Computed values

- hexagonal Nb3SnS6 (space group P6_322, hexagonal), substitutional tantalum impurity at the niobium site (site 2 of 2), 1 in 12: HISS electronic density of states near the Fermi level (within about 0.4 eV) 0.254 states/eV per atom
- hexagonal Co7P4 (space group P-6m2, hexagonal), neutral cobalt-on-phosphorus antisite defect (9-fold site), 33-atom cell: optPBE-vdW electronic density of states near the Fermi level (within about 0.4 eV) 1.089 states/eV per atom, spin polarization around the Fermi energy -24.45 %, total magnetization of the cell 8.563 μ_B, largest local magnetic moment (spin contribution) 1.997 μ_B
- rhombohedral LiCaCl3 (space group R3c, rhombohedral), neutral calcium vacancy, 40-atom cell: DFT (r2SCAN) total magnetization of the cell 2 μ_B, largest local magnetic moment (spin contribution) 0.256 μ_B
- Ti3CuZn2 (space group P4/mmm), neutral Ti vacancy (next to 4 Cu, 4 Ti and 4 Zn), 24-atom cell, from the pure elements: DFT (r2SCAN) energy of formation 2.18 eV
- tetragonal CrPd9Ag2 (space group P4/mmm, tetragonal): DFT (PBEsol) (remark: not the ground state) unit cell dimension a 3.885 angstrom, length of lattice vector c 11.70 angstrom
- (110) tetragonal Sc3AgIn2 surface (space group P4/mmm, tetragonal), 9.5 Å film: PET-MAD-S 1.6 (machine-learned potential) E_surf 1.15 J/m2
- Pt4S3Se4Te (space group Cm), neutral Se vacancy (site 1 of 4), 24-atom cell: mTASK calculated HOMO-LUMO gap 0.000 eV
- FeNi5 (space group P4/mmm), (110) surface, 6.9 Å film: MACE-MPA-0 (machine-learned potential) E_surf 2.81 J/m2
- triclinic Zr7C2N5 (space group P-1, triclinic), neutral hydrogen interstitial, 28-atom cell: DFT (LDA) electronic density of states near the Fermi level (within about 0.4 eV) 0.289 states/eV per atom
- (10-10) hexagonal Ta2Fe3Co surface (space group P6_3/mmc, hexagonal), 4.1 Å film: HSE03 magnetic moment per atom 1.63 μB/atom
- Hf5BN4 (space group I4/m), C substituting for N, 1 in 12: hybrid DFT (HSE06) electronic density of states near the Fermi level (within about 0.4 eV) 0.192 states/eV per atom
- cubic PtSi2 (space group Fm-3m, cubic), substitutional aluminum impurity at the platinum site, 1 in 16: OFR2 electronic density of states near the Fermi level (within about 0.4 eV) 0.288 states/eV per atom